With PBEsol, we obtain for monoclinic ordered In0.25Ga0.25Al0.5N (Pm) (remark: doubtful: it includes the strain energy of another functional's geometry) an energy of mixing from InAlN2 and GaAlN2 in the Pmn21 structure of 20.23 meV/atom.